First-principles data

Formula; System; Functional; Remark; Solute segregation energy with respect to the most stable solute site in bulk Ru (negative for attraction) [eV]
C_i at the asymmetric 86° GB (8 -9 1 5)/(4 -3 -1 -15), hcp Ru; site ranked 1 of 84 by stability with a machine-learned interatomic potential (1 = most stable), 0.97 solute atoms/nm²; GGA-PBEsol; not checked against measurements; -1.70